Formula	Symmetry	Case	Functional	Remark	E_surf [J m-2]
tetragonal Al2CaZn4 (101)	I4/mmm, No. 139	4.1-Å-thick slab	HSE	doubtful: it includes the strain energy of another functional's geometry	0.90